| Compound | Symmetry | System | Method | Bethe-Salpeter exciton binding energy E_b of the first S 1s absorption peak [eV] | Sulfur K-edge XANES linear dichroic signal [Mb] |
|---|---|---|---|---|---|
| orthorhombic (SF3)(BF4) (trifluorosulfonium tetrafluoroborate) | Pnma | element: S | BSE on r2SCAN | 7.4 | 2.02 |